Computed values

A (11-20)-oriented surface of NiCuAl$_2$ intermetallic in R3m, no. 160 (d$_{slab}$ = 5.5 Å) was studied in DFT-PBEsol (remark: doubtful), where its electronic density of states near the Fermi level (within about 0.2 eV) equals 0.685 states/eV per atom.